NiPd5C2 in C2 by r2SCAN-L => density of states within about 0.2 eV of the Fermi level 0.443 states/eV per atom
rutile SnO$_2$, ε$_{biax}$ = -1.5% in the (100) plane by DFT-PBEsol => hole mass (harmonic mean over directions) 1.692 m_e, energy relative to the unstrained cell 4.395 meV/atom, mean in-plane stress, positive in tension -3.830 GPa
C$_{20}$H$_{16}$Br$_2$ in P$\bar{1}$, at 6 gigapascals by r2SCAN+D3(BJ) => hole mass (harmonic mean over directions) 1.730 m_e
SrCuMnGe$_2$ in F222, I$\bar{4}$m2-ordered by DFT (LDA) => net moment 0.62 μB per atom
MgY$_5$Mn$_3$Ni$_3$ in Imm2 by PBEsol+DMFT => largest lasting moment of a d shell in the paramagnet 3.204 μB, largest instantaneous moment of a d shell 3.389 μB
C$_{10}$H$_8$N$_2$O$_2$ in P2$_1$/c by DD-r2SCANH => calculated smallest direct gap 5.489 eV
Cd2Mg6S5Te3 in P3m1, -1% biaxial strain in the (0001) plane by hybrid DFT (HSE06) => strain normal to the (0001) plane 0.782 %
AgCu$_2$PO$_4$ in I$\bar{4}$2m by MACE-MPA-0 (machine-learned potential) => volume 12.5 Å³ per atom
SrTiV2O8 in P-3m1 by DFT-PBEsol => mean electron mass 1.03 electron masses
Pb$_2$SeBr$_2$ in R$\bar{3}$m by hybrid DFT (HSE06) => calculated smallest direct gap 2.034 eV
TiNbW2Al12 in Pmmm, +1% uniaxial strain along [100] by DFT (r2SCAN) => lattice constant a 3.842 Å, lattice constant b 7.587 Å, lattice constant c 8.386 Å, density 5.654 g/cm³, mean distance to the nearest neighbour 2.693 Å, shortest distance from Al to its first shell of neighbours 2.678 Å
Zn$_3$Sb$_2$ in C2/m, ε$_{biax}$ = +1.2% in the (010) plane by r2SCAN-L (remark: doubtful: the average over energy may be far from the value at the Fermi level itself, and can even change the other way) => density of states within about 0.2 eV of the Fermi level 0.028 states/eV per atom